Calculations on H_i in diamond cubic elemental silicon (charge 0, spin 1/2, about D3d symmetry, nucleus: Si with 4 Si at 2.35 to 2.36 Å, 5.69 Å from the atom with the most spin, mean of 6 alike) with HSE (remark: this charge is never the stable one; probably depends on the cell's size; the isotropic part lacks core polarization) yield a weakest principal silicon-29 hyperfine coupling of -25.3 MHz, an intermediate-magnitude principal value of the ²⁹Si hyperfine tensor of -25.8 MHz and a largest-magnitude principal component of A(²⁹Si) of -28.2 MHz.